With LDA, we obtain for Sn substituting for In (site 2 of 3) in BiIn3Se6 (space group P21/m) (1 in 12) (remark: doubtful) a net spin moment of the cell of 0.155 μB and a largest spin moment on one atom of 0.034 μB.